Calculated properties

* Ti3Rh2 (space group I4/mmm): DFT (r2SCAN) first-step gravimetric H2 capacity 0.58 %
* La5RuSn3 (space group P63/mcm): DFT (r2SCAN) first-step gravimetric H2 capacity 0.26 %
* TiGe (space group Pnma): DFT (r2SCAN) first-step gravimetric H2 capacity 1.67 %
* Nb8Ge (space group Fmmm): DFT (r2SCAN) first-step gravimetric H2 capacity 0.56 %